Computed values

Within r2SCAN meta-GGA, CuAl₅ in P4/mmm, #123 is found to have a lattice constant a of 2.787 Å and a lattice constant c of 11.64 Å.